{"compound": "GaN", "system": "sodium dopant on a gallium site (Na_Ga), spin magnetic moments of 2 and 1 μB in charge states 0 and -1, respectively", "method": "HSE06", "remark": "the carrier changes its orbital on the way; from an extrapolated curve; such barriers missed their lab check, and real ones can be far lower", "height of the crossing point above the initial-state minimum in the configuration coordinate diagram, hole capture at q = -1 [eV]": 0.14}
{"compound": "a free-standing (101) film of 6 cation layers cut from rutile (P42/mnm) GeO2", "system": "at +2% biaxial strain, bare", "method": "r2SCAN+rVV10", "remark": "not checked against measurements", "⟨dM–O⟩ for surface μ_2-O [Å]": 1.77, "average Bader charge of 2-fold coordinated surface O [e]": -1.18, "⟨dM–O⟩ for surface μ_3-O [Å]": 1.91, "average Bader charge of 3-fold coordinated surface O [e]": -1.26}
{"compound": "clean Cu2O(111) surface", "system": "ordered monolayer of the sulfonic acid C6H6O3S (R-SO3H → RSO3* + H*, R = phenyl, H* on a surface anion)", "method": "optB88-vdW on rev-vdW-DF2 geometries", "remark": "not checked against measurements; a non-stoichiometric surface may be more stable; a small difference, which magnifies errors; at one density or more, not every molecule is bonded to the surface; at one density or more, protons moved, so the layer isn't quite the equation's product; at one density or more, includes a rearrangement of the surface", "reaction energy per additional molecule as coverage goes from 3.23 to 4.84 nm⁻² (negative if favourable) [eV]": -1.0}
{"compound": "a-InGaZnO4 at a low density of 5.53 g/cm³", "system": "O atom (bonded to 1 Ga and 3 Zn; 3.00 Å from the defect) at an O vacancy (charge 0; the missing O was bonded to 1 In, 1 Ga and 1 Zn; nearest metals Ga at 1.5 Å, Zn at 1.7 Å, In at 2.1 Å, Ga at 2.8 Å and Ga at 3.3 Å)", "method": "r²SCAN", "remark": "such values missed their lab check; a learned potential made the glass", "¹⁷O NMR quadrupolar coupling parameter C_Q [MHz]": -2.16, "quadrupole asymmetry parameter η": 0.36}
{"compound": "lanthanum-doped HfO2 in the polar Pca2_1 phase, La on 6.25% of cation sites with compensating V_O on 1.56% of O sites", "system": "(001) epitaxial film, -1% biaxial strain, alloy modeled by one Hf30La2O63 SQS", "method": "r²SCAN", "remark": "not checked against measurements", "a lattice parameter [Å]": 5.228, "cell length b [Å]": 5.006, "c lattice parameter [Å]": 5.139}
{"compound": "Mo(321) with adsorbed CC(O)CCO", "method": "optB88-vdW//rev-vdW-DF2", "remark": "the same calculation in rev-vdW-DF2 missed its lab check", "formation energy w.r.t. CH4(g) + H2O(g) + H2(g) [eV]": 3.39}
{"compound": "amorphous InGaZnO_x (In/Ga/Zn molar ratio 1/1/4)", "system": "O atom (bonded to 1 In, 1 Ga and 1 Zn at 1.88 to 2.06 Å), defect-free quenched configuration #1", "method": "r²SCAN", "remark": "such values missed their lab check; a learned potential made the glass", "¹⁷O NMR quadrupolar coupling parameter C_Q [MHz]": 4.99, "quadrupole asymmetry parameter η": 0.38}
{"compound": "aqueous oxidation of the Ge-Ge bond of GeH(GeH3)(SiH3)-GeH3 (a cluster model of SiGe) by HO2⁻", "system": "+3 explicit H2O, 1 M etchant, 1-step oxidation", "method": "LC-ωPBE-D3(BJ)/SMD//B3LYP-D4", "remark": "this method missed its lab check; ωB97M-V's barriers for Ge and SiGe are far above those from measured etch rates", "overall free-energy barrier ΔG‡ (25 °C, largest climb from the reactants or any earlier minimum) [kJ mol⁻¹]": 152.1, "log10 of the Eyring rate constant per bond (s⁻¹) at 25 °C and 1 M etchant": -13.9}
{"compound": "iridium–lead neutral-atom pair in isolation", "system": "lowest-energy electronic solution found, interaction potential in units of the bare nucleus–nucleus Coulomb energy", "method": "scalar-relativistic r2SCAN", "remark": "not checked against measurements", "V(r)/[Z₁Z₂e²/(4πε₀r)] at a separation of 0.45 Å": 0.0407, "V(r)/[Z₁Z₂e²/(4πε₀r)] at a separation of 0.5 Å": 0.0314, "V(r)/[Z₁Z₂e²/(4πε₀r)] at a separation of 0.6 Å": 0.0197, "V(r)/[Z₁Z₂e²/(4πε₀r)] at a separation of 0.7 Å": 0.0129, "V(r)/[Z₁Z₂e²/(4πε₀r)] at a separation of 0.8 Å": 0.00866, "V(r)/[Z₁Z₂e²/(4πε₀r)] at a separation of 0.9 Å": 0.00592}
{"compound": "the reaction CO2* → CO* + O* on Ir(111) precovered with 5.8 O per nm²", "system": "1.03 nm² cell", "method": "optB88-vdW//rev-vdW-DF2", "remark": "the same calculation in rev-vdW-DF2 missed its lab check on clean surfaces' barriers; the barrier may be too high, as the path starts above the reactants' lowest state", "energy barrier for the surface reaction from the adsorbed initial state [eV]": 0.98, "reverse reaction barrier with respect to separately adsorbed products [eV]": 1.17, "saddle-point energy with respect to the gaseous reactant [eV]": 0.67, "ΔETS relative to the clean surface (gas-phase reference for both) [eV]": 0.35}
{"compound": "wurtzite Al0.75Sc0.25N with O on 12.5% of the anion sites and compensating vacancies on 4.17% of the cation sites", "system": "stress-free, one quasi-random Al34Sc12N42O6 cell", "method": "HSE06", "remark": "the same calculation in r2SCAN+rVV10 missed its lab check", "ε∞,⊥": 4.36, "extraordinary component of the high-frequency dielectric tensor, E ∥ c": 4.49}
{"compound": "amorphous InGaZnO_x (In/Ga/Zn molar ratio 3/1/2)", "system": "O atom (bonded to 4 In at 2.20 to 2.39 Å), defect-free quenched configuration #7", "method": "LAK on r2SCAN geometries", "remark": "such values missed their lab check; a learned potential made the glass", "¹⁷O NMR quadrupolar coupling parameter C_Q [MHz]": 3.09}
{"compound": "a-Al2O3 slab with 7.2 surface OH per nm²", "system": "reaction O-H* + AlMe2(OiPr) → O-AlMe(OiPr)* + CH4 (AlMe2(OiPr) = isopropoxodimethylaluminium), cell footprint 1.11 nm²", "method": "HSE06-D3(BJ)//r2SCAN+rVV10", "remark": "r2SCAN+rVV10 missed its lab check on barriers; one patch of a glass that a learned potential made; the slab has a lower form", "ETS relative to the separated reactants [eV]": -1.89}
{"compound": "non-crystalline SiO2 of normal mass density from a bond-switching simulation", "system": "reaction Si-O + HF → Si-F + H-O of one molecule with one Si-O bond, one 1.64 Å bond in a 129° Si–O–Si bridge, selected for low TS energy, attacked Si center bearing 4 O, leaving O shared by 2 Si, evaluated prior to the molecule's arrival", "method": "r2SCAN+rVV10", "remark": "the glass is a bond-switching model", "partial charge of the attacked silicon from Bader analysis [e]": 3.26, "Bader charge on the leaving O atom [e]": -1.63}
{"compound": "the Σ73 (11 -3 4)[11-2] symmetric tilt grain boundary in bcc W", "method": "r²SCAN", "remark": "this method missed its lab check", "grain boundary energy per unit area [J m-2]": 2.759, "area-normalized excess volume [Å]": 0.31}
{"compound": "bare (0001) face of ruthenium", "system": "reaction HfCl4 → HfCl3* + Cl* at a full inhibitor layer of methanesulfonic acid (bound by MeSO3H → CH3SO3* + ½ H2; 5.7 per nm²), less one molecule per cell,, in-plane cell area 1.57 nm², pressure of the gas 10 Pa", "method": "transition-state theory on optB88-vdW//r2SCAN+rVV10", "remark": "not checked against measurements; a lower path may exist; from a constrained structure, not a true saddle; includes a rearrangement of the surface; the inhibitors move aside, over an unknown barrier; the top may be a constrained point on the way into the layer; with estimated vibrations", "log10(k/s⁻¹) from the adsorbed state at 250 °C": -0.7}
{"compound": "β-Si3N4(0001) with 6.0 NH2 and 6.0 NH per nm²", "system": "Cl atom (in Cl3Hf; bonded to Hf; accepting an H bond from N; one of 2 alike) of the adsorbed product of the step N-H* + HfCl4 → N-HfCl3* + HCl, coverage 0.67 per nm²", "method": "PBEsol ΔSCF on r2SCAN+rVV10 geometries", "remark": "its lab check passed, but had no case like this; the product may have lower forms", "Cl 2p3/2 XPS peak position on a binding-energy scale zeroed at the adsorbate-free surface's vacuum level and calibrated with one measured line [eV]": 201.66}
{"compound": "gas-phase reaction Si(SiCl3)(OMe)3 → Si(OMe)3 + SiCl3", "method": "CCSD(T)//PBE0-D3(BJ)", "bond dissociation energy at 298 K (as an enthalpy) [kJ mol⁻¹]": 347.3}
{"compound": "gas-phase dissociation SiMe2(OiPr)⁻ → SiMe(OiPr)⁻ + CH3", "method": "ωB97M-V//ωB97X-D3(BJ)", "remark": "not checked against measurements", "0 K dissociation energy [eV]": 3.14}
{"compound": "Zn substituting for In close to the interface between amorphous Al2O3 and bixbyite In2O3(001)", "system": "3.9 Å deep in bixbyite-phase In2O3, relative to interface 1", "method": "TASK", "remark": "one site in one model; a metastable level in HSE06; the same calculation in HSE06 missed its lab check", "ε(0/-1) relative to the valence band maximum of bixbyite In2O3 [eV]": 0.12}
{"compound": "one Re atom on free-standing monolayer 1H-MoS2 with one Mo vacancy", "method": "r2SCAN+rVV10", "remark": "this method missed its lab check", "E_f at the lowest-energy site (μ_Re = bulk Re) [eV]": -5.52, "energy relative to an adatom on the pristine sheet at its deepest site [eV]": -11.79}
{"compound": "O on N's site in a stack of amorphous Al2O3 between TiN(001) electrodes", "system": "4.2 Å inside the electrode from interface 1, at a site bonded to 6 Ti, 8.6×10¹³ per cm²", "method": "LAK", "remark": "one site in one model; not checked against measurements", "E_form (EF = electrode Fermi level, μ referenced to molecular O2 and N2) [eV]": -1.71}
{"compound": "one Au atom on free-standing monolayer 1H-MoS2 with one S vacancy in the upper face", "method": "RPBE on r2SCAN+rVV10 geometries", "remark": "the same calculation in r2SCAN+rVV10 missed its lab check", "maximum binding energy over all sites, relative to the free atom (positive = bound) [eV]": 1.85, "ETS (through-sheet penetration, free atom = 0) [eV]": 4.28, "energy relative to an adatom on the pristine sheet at its deepest site [eV]": -1.52, "transition-state energy of through-layer migration, adatom on the pristine layer as reference [eV]": 4.61}
{"compound": "one adsorbed nickel atom on the (100) surface of Ni", "method": "RPBE", "shortest distance to an Ni atom at the most stable adsorption site [Å]": 2.36, "height above the topmost atom of the clean surface at the most stable adsorption site [Å]": 1.57, "Bader charge q in the most favorable site [e]": 0.01, "magnitude of the adatom's Hirshfeld magnetic moment (spin only) at the lowest-energy site [μB]": 0.90}
{"compound": "gaseous IrMeF3", "system": "name: trifluoro(methyl)iridium", "method": "r2SCAN-D4//ωB97X-D3(BJ)", "remark": "not checked against measurements", "anion vertical electron detachment energy (VEDE) [eV]": 3.70}
{"compound": "rearranged form of bare C54-TiSi2(001), after adsorbing 7.7 Cl per nm²", "system": "reaction 1/2 Cl2(g) → Cl(surface), simulation cell with a 1.57 nm² cross-section parallel to the surface", "method": "RPBE//r2SCAN+rVV10", "remark": "not checked against measurements; a rebuilt layer, which a real surface needn't reach", "mean differential reaction energy over the range from zero to this coverage [eV]": -1.89, "mean differential reaction energy over the coverage step from 5.1 per nm² to this coverage [eV]": -1.05}
{"compound": "gas-phase reaction IrCl3 + NH3 → IrCl2(NH2) + HCl", "method": "CCSD(T)//PBE0-D3(BJ)", "remark": "not checked against measurements; the program warned about an electronic state", "enthalpy change of the reaction at 298 K [kJ mol⁻¹]": -38.9}
{"compound": "the gas-phase dissociative ionization e⁻ + MoCl3 → MoCl2⁺ + Cl + 2 e⁻", "method": "ωB97M-V//ωB97X-D3(BJ)", "remark": "not checked against measurements", "thermodynamic threshold (T = 0 K) [eV]": 12.62}
{"compound": "amorphous InGaZnO_x (In/Ga/Zn molar ratio 3/1/1)", "system": "In atom (bonded to 5 O; 3.55 Å from the defect) at interstitial H (charge -1; as H on metal; nearest metals Ga at 1.6 Å, Ga at 2.1 Å, Ga at 3.1 Å, In at 3.2 Å and In at 3.2 Å)", "method": "r²SCAN", "remark": "not checked against measurements; a learned potential made the glass; usually not the lowest form at this charge; without the cell's charged background, about 0.2 eV higher per unit of positive charge; with the core hole its sign may differ", "In 1s XPS binding energy shift (initial-state approximation) referenced to the mean of all In sites in the defect-free film [eV]": 0.02, "In 1s binding energy shift in the initial-state approximation, relative to the same atom without the defect [eV]": -0.07}
{"compound": "one ruthenium atom on a free-standing graphene sheet with a four-atom vacancy (a carbon atom and its three bonded neighbours removed)", "method": "rev-vdW-DF2 on r2SCAN+rVV10 geometries", "remark": "the same calculation in r2SCAN+rVV10 missed its lab check", "maximum binding energy over all sites, relative to the free atom (positive = bound) [eV]": 5.64, "energy relative to an adatom on the pristine sheet at its deepest site [eV]": -3.81}
{"compound": "cubic Co", "space_group": "Fm-3m", "system": "O bound to a monovacancy, FM state, O 5-fold coordinated to Co, vacancy formation energy included, O chemical potential from O2(g)", "method": "RPBE", "remark": "not checked against measurements", "solution energy E_sol excluding zero-point energy [eV]": 0.87, "ZPE-corrected solution energy [eV]": 0.90}
{"compound": "a-Al2O3 on a-SiO2", "system": "Si atom (bonded to 3 O at 1.62 to 1.63 Å and 1 Si at 2.31 Å; 1.5 Å from the defect's centre; 1.0 Å into the amorphous SiO2 from the interface) at an O vacancy (charge 0; 1.7 Å into the amorphous SiO2 from the interface) in a stack", "method": "HSE06", "remark": "one small model of the interface", "IAO partial charge on Si in the ground state [e]": 1.37}